Within r2SCAN+rVV10, monoclinic Pb2AgBr5 (C2/c, no. 15) is found to have a max. phonon frequency of 155 cm^-1, a highest long-wavelength LO phonon frequency ωLO of 155 cm^-1, an arithmetic mean of the phonon frequencies of 79 cm^-1, a Debye temperature from the first moment of the phonon density of states of 151 K, a largest frequency gap in the phonon band structure of 0 cm^-1 and a zero-point energy of 14.7 meV/atom.
Within r2SCAN+U, ferrobustamite (FeCa5Si6O18) is found to have a max. phonon frequency of 1129 cm^-1, a highest long-wavelength LO phonon frequency ωLO of 1125 cm^-1, an arithmetic mean of the phonon frequencies of 457 cm^-1, a Debye temperature from the first moment of the phonon density of states of 877 K, a largest frequency gap in the phonon band structure of 138 cm^-1 and a zero-point energy of 85.0 meV/atom.
Within DFT-r2SCAN, rhombohedral Bi6SeO12 (R-3, no. 148) is found to have a max. phonon frequency of 669 cm^-1, an arithmetic mean of the phonon frequencies of 276 cm^-1, a Debye temperature from the first moment of the phonon density of states of 530 K, a largest frequency gap in the phonon band structure of 14 cm^-1, a zero-point energy of 51.4 meV/atom and a specific heat at constant volume at 298 K of 0.260 J/g·K.
monoclinic Sr4NaSb3O12 (P21/c, no. 14) was studied in DFT-r2SCAN, where its max. phonon frequency equals 798 cm^-1, its highest long-wavelength LO phonon frequency ωLO equals 791 cm^-1, its arithmetic mean of the phonon frequencies equals 319 cm^-1, its Debye temperature from the first moment of the phonon density of states equals 611 K, its largest frequency gap in the phonon band structure equals 68 cm^-1 and its zero-point energy equals 59.2 meV/atom.